First-principles data

Crystal  Space group  System  Theory  Remark  ²⁷Al quadrupolar coupling constant [MHz]  Spin-up minus spin-down electron count in the atom's Voronoi cell [electrons]
w-AlN  -  Be_Al-V_Al, charge -1, spin 3/2, about Cs symmetry, nucleus: Al with 4 N at 1.87 to 1.91 Å, 3.67 Å from the atom with the most spin, mean of 2 alike  DD-PBE0 on HSE06 geometries  a state with opposed spins is lower; the ground state is unsure  4.45  0.001
α-Al2O3  R-3c  C_O-F_O, charge 0, spin 1/2, about C1 symmetry, nucleus: Al with 4 O at 1.82 to 2.08 Å and 1 C at 1.97 Å, 1.97 Å from the atom with the most spin  r2SCAN on HSE06 geometries  -  -11.4  0.039